Calculated properties

| Compound | Symmetry | Case | Functional | Remark | Result | observed |
|---|---|---|---|---|---|---|
| Ca2MgSe3 | Cc | - | HSEsol | - | theoretical band gap 3.73 eV | - |
| ordered ZnSe0.25S0.5Te0.25 | Cm, monoclinic | - | HSE06 hybrid DFT | - | average volume per atom 22.9 Å³ per atom | - |
| GeSnSrZn2 | I4mm, tetragonal | - | PET-OMAD-S (machine-learned potential) | without LO-TO splitting | top zone-centre optical mode 203 cm^-1 | - |
| BGa2N2Sb | Cm, monoclinic | - | DFT (PBEsol) | - | N(E) within ~0.2 eV of E_F 0.145 states/eV per atom | - |
| CdZnTe2 | R3m | - | DFT (PBEsol) | - | enthalpy of formation -0.36 eV per atom | - |
| cubic CsK2Sb | - | biaxially strained by -2% in the (001) plane | DD-RSH-CAM | - | theoretical minimum vertical band gap 1.726 eV | CsK2Sb (cubic, AlCu2Mn type, Fm-3m): band gap = 1.0 eV (p-type) |
| ordered In2S2.5Te0.5 | C2/m, monoclinic | - | HSE06 hybrid DFT | - | enthalpy of formation -0.45 eV per atom | - |
| ordered Mg0.5Hg0.5Te | P3m1, trigonal | - | PET-MAD-S 1.6 (machine-learned potential) | - | average volume per atom 34.7 Å³ per atom | - |
| CuMgPd2 | P4/mmm, tetragonal | - | DFT-LDA | - | N(E) within ~0.2 eV of E_F 0.203 states/eV per atom; mean Fermi speed 8.147 10⁵ m/s | - |
| In2Ga6Se7S | P3m1 | - | r2SCAN+D3(BJ) | - | effective mass of electrons 0.17 m0 | - |
| AgPdSnZr | F-43m, cubic | - | DFT (PBEsol) | - | average volume per atom 18.2 Å³ per atom | - |
| ordered PtS0.75Se1.25 | P3m1, trigonal | biaxially strained by +1% in the (0001) plane | r2SCAN+D3(BJ) | - | N(E) within ~0.4 eV of E_F 0.181 states/eV per atom; elastic strain energy 2.331 meV atom⁻¹; ⟨σ_∥⟩ (tension positive) 1.838 GPa | - |